| Crystal | Symmetry | Case | Functional | Formation energy [eV] |
|---|---|---|---|---|
| Zn2(AsO4)(OH) | P-1 | neutral H vacancy, H-rich | DFT-r2SCAN | 3.0 |
| IrGd6O12 | R-3, no. 148 | neutral vacancy on the Ir sublattice, Ir-rich | DFT-r2SCAN | 8.8 |
| tetradymite (Bi2Te2S) | R-3m, no. 166 | neutral vacancy on the Te sublattice, Te-rich | r²SCAN+rVV10 | 1.8 |
| ordered TiGe0.5Si1.5 | Pmmn, no. 59 | neutral vacancy on the Ti sublattice, site 2a at 0.25 0.25 0.14, Ti-rich | DFT-r2SCAN | 2.7 |
| Ge(TeO3)2 | P21/c | neutral Ge vacancy, Ge-rich | DFT-r2SCAN | 9.7 |
| SnGa4O8 | C2/m, no. 12 | neutral vacancy on the Ga sublattice, site 4i at 0.46 0 0.29, Ga-rich | DFT-r2SCAN | 9.9 |
| Ag3AsS4 | Pmn21 | neutral Ag vacancy, site 4b at 0.23 0.31 0.46, Ag-rich | DFT-r2SCAN | 0.8 |
| CoMoB | Pnma, no. 62 | neutral vacancy on the Co sublattice, Co-rich | DFT-r2SCAN | 2.1 |